We ran LAK on orthorhombic Ru₃CN₂ [Amm2, orthorhombic] (remark: doubtful: it includes the strain energy of another functional's geometry) and found that its E_form is 0.6 eV/atom. We ran r2SCAN+rVV10 on monoclinic CaTlInBr₄ [Cm, monoclinic] and found that its E_form is -1.6 eV/atom. We ran DFT (r2SCAN) on triclinic AgPbAsO₄ [P1̄, triclinic] and found that its E_form is -1.2 eV/atom. We ran r2SCAN+rVV10 on hexagonal HfTa₂ [P6̄2m, hexagonal] (remark: doubtful: it includes the strain energy of another functional's geometry) and found that its E_form is 0.3 eV/atom.